Computed values

At the a mean-field microkinetic model on rev-vdW-DF2 (worse than guessing on published processes) level, thermal ALD of Al3Ta on Al-terminated Al3Ta(110) from TaCp(CO)4, then AlH3(N(CH3)3) (doses: 10 Pa for 2 s then 100 Pa for 10 s, with 5 s purges) (remark: this model missed its lab check; the model has no sink for the precursor's carbon, so any that stays limits growth; saturation is unsure, as dense layers rebuild the surface; the cycles deposit an excess of the co-reactant's metal, with solid C favoured; the co-reactant alone keeps depositing its own metal) shows a net growth per cycle of aluminum at a deposition temperature of 200 °C of 770 atoms/nm² and a net growth per cycle of tantalum at a deposition temperature of 200 °C of 0.00 atoms/nm².

According to a mean-field microkinetic model on optB88-vdW//rev-vdW-DF2 (worse than guessing on published processes), thermal RuAl ALD on Al-terminated RuAl(100) with the β-diketonate precursor Ru(acac)3 pulsed before the co-reactant Al(C2H5)3 (doses: 10 Pa for 2 s then 100 Pa for 10 s, with 5 s purges, acac: acetylacetonate) (remark: this model missed its lab check; the model has no sink for the precursor's carbon, so any that stays limits growth; saturation is unsure, as dense layers rebuild the surface; no growth of RuAl, with solid C favoured; that may be false, as this functional puts deposition too far uphill) has a net growth per cycle of aluminum at a deposition temperature of 100 °C of 0.00 atoms/nm² and a net growth per cycle of ruthenium at a deposition temperature of 100 °C of 0.00 atoms/nm².

At the a mean-field microkinetic model on r2SCAN+rVV10//rev-vdW-DF2 (worse than guessing on published processes) level, RhAl-on-RhAl(110) thermal ALD (Al/Rh-terminated starting surface, RhH(PF3)4 pulse, then AlCl3 pulse, then H2 pulse) (doses: 10 Pa for 2 s then 100 Pa for 10 s then 100 Pa for 10 s, with 5 s purges) (remark: this model missed its lab check; growth from the precursor alone may be false; unlimited, CVD-like growth from an endless supply of gas, with solid RhP2 favoured) shows a net growth per cycle of aluminum at a deposition temperature of 400 °C of 0.35 atoms/nm² and a net growth per cycle of rhodium at a deposition temperature of 400 °C of 0.35 atoms/nm².

At the a mean-field microkinetic model on r2SCAN+rVV10//rev-vdW-DF2 (worse than guessing on published processes) level, thermal AB-cycle ALD of CoAl (A = CoCl2, B = Al(C2H5)3) on Al/Co-terminated CoAl(110) (doses: 10 Pa for 2 s then 100 Pa for 10 s, with 5 s purges) (remark: this model missed its lab check; growth from the precursor alone may be false; the slab's lower magnetic state isn't used; unlimited, CVD-like growth from an endless supply of gas, off the film's composition, with solid C favoured; the amount may depend on the film's assumed reach; the co-reactant alone keeps depositing its own metal) shows a net growth per cycle of aluminum at a deposition temperature of 400 °C of 280 atoms/nm² and a net growth per cycle of cobalt at a deposition temperature of 400 °C of 47 atoms/nm².

At the a mean-field microkinetic model on RPBE//rev-vdW-DF2 (worse than guessing on published processes) level, thermal ALD of TiAl on Al-terminated γ-TiAl(110) from Ti(N(CH3)2)2Cl2, then Al(CH3)3, then H2 (doses: 10 Pa for 2 s then 100 Pa for 10 s then 100 Pa for 10 s, with 5 s purges) (remark: this model missed its lab check; growth from the precursor alone may be false; the model has no sink for the precursor's carbon, so any that stays limits growth; saturation is unsure, as dense layers rebuild the surface; the cycles deposit an excess of the co-reactant's metal, with solid C favoured; the co-reactant alone keeps depositing its own metal) shows a net growth per cycle of aluminum at a deposition temperature of 400 °C of 5.3 atoms/nm² and a net growth per cycle of titanium at a deposition temperature of 400 °C of 0.00 atoms/nm².

According to a mean-field microkinetic model on r2SCAN+rVV10//rev-vdW-DF2 (worse than guessing on published processes), NiAl-on-NiAl(110) atomic layer deposition (thermal, NiCl2 → AlH3(N(CH3)3), Al/Ni-terminated substrate) (doses: 10 Pa for 2 s then 100 Pa for 10 s, with 5 s purges) (remark: this model missed its lab check; growth from the precursor alone may be false; unlimited, CVD-like growth from an endless supply of gas, off the film's composition, with solid C favoured; the amount may depend on the film's assumed reach; the co-reactant alone keeps depositing its own metal) has a net growth per cycle of aluminum at a deposition temperature of 400 °C of 3.6e+06 atoms/nm² and a net growth per cycle of nickel at a deposition temperature of 400 °C of 31 atoms/nm².

According to a mean-field microkinetic model on optB88-vdW//rev-vdW-DF2 (worse than guessing on published processes), thermal ALD of Al3Ti on Al-terminated Al3Ti(110) from Ti(CH3)2Cp2, then Al(CH3)2Cl, then H2 (doses: 10 Pa for 2 s then 100 Pa for 10 s then 100 Pa for 10 s, with 5 s purges) (remark: this model missed its lab check; the model has no sink for the precursor's carbon, so any that stays limits growth; saturation is unsure, as dense layers rebuild the surface; no growth of Al3Ti, with solid TiC favoured; that may be false, as this functional puts deposition too far uphill) has a net growth per cycle of aluminum at a deposition temperature of 100 °C of 0.00 atoms/nm² and a net growth per cycle of titanium at a deposition temperature of 100 °C of 0.00 atoms/nm².

At the a mean-field microkinetic model on RPBE//rev-vdW-DF2 (worse than guessing on published processes) level, ABC-type thermal ALD of Al3Sc on Al/Sc-terminated Al3Sc(111) (A = Sc(Me-amd)3, B = Al(CH3)3, C = H2) (doses: 10 Pa for 2 s then 100 Pa for 10 s then 100 Pa for 10 s, with 5 s purges, Me-amd: N,N'-dimethylacetamidinate) (remark: this model missed its lab check; the precursor already loosens a ligand as it lands; the model has no sink for the precursor's carbon, so any that stays limits growth; saturation is unsure, as dense layers rebuild the surface; no growth of Al3Sc; that may be false, as this functional puts deposition too far uphill) shows a net growth per cycle of aluminum at a deposition temperature of 100 °C of 0.00 atoms/nm² and a net growth per cycle of scandium at a deposition temperature of 100 °C of 0.00 atoms/nm².

According to a mean-field microkinetic model on RPBE//rev-vdW-DF2 (worse than guessing on published processes), thermal ALD of CuAl2 on Al-terminated θ-CuAl2(001) from [CuI]3, then AlCl3, then H2 (doses: 10 Pa for 2 s then 100 Pa for 10 s then 100 Pa for 10 s, with 5 s purges) (remark: this model missed its lab check; growth from the precursor alone may be false; saturation is unsure, as dense layers rebuild the surface; no growth of CuAl2; that may be false, as this functional puts deposition too far uphill) has a net growth per cycle of aluminum at a deposition temperature of 200 °C of 0.00 atoms/nm² and a net growth per cycle of copper at a deposition temperature of 200 °C of 0.074 atoms/nm².

According to a mean-field microkinetic model on RPBE//rev-vdW-DF2 (worse than guessing on published processes), thermal ALD of IrAl on Al/Ir-terminated IrAl(110) from Ir(acac)(CO)2, then Al(C2H5)3 (doses: 10 Pa for 2 s then 100 Pa for 10 s, with 5 s purges, acac: acetylacetonate) (remark: this model missed its lab check; growth from the precursor alone may be false; the model has no sink for the precursor's carbon, so any that stays limits growth; no growth of IrAl, with solid Al2O3 favoured; that may be false, as this functional puts deposition too far uphill) has a net growth per cycle of aluminum at a deposition temperature of 100 °C of 0.00 atoms/nm², a net growth per cycle of iridium at a deposition temperature of 100 °C of 0.00 atoms/nm², a net growth per cycle of aluminum at a deposition temperature of 200 °C of 0.00 atoms/nm², a net growth per cycle of iridium at a deposition temperature of 200 °C of 0.00 atoms/nm², a net growth per cycle of aluminum at a deposition temperature of 300 °C of 0.00 atoms/nm² and a net growth per cycle of iridium at a deposition temperature of 300 °C of 0.00 atoms/nm².